r2SCAN+rVV10 run on ordered Mn3Ge0.5Sn0.25Si0.25 in Fm-3 (remark: doubtful: the cells may be in different spin or electronic states, so their differences needn't come from the stated change) finished: mixing energy relative to Mn6GeSi and Mn6GeSn in the Pm-3 structure = -36.78 meV per atom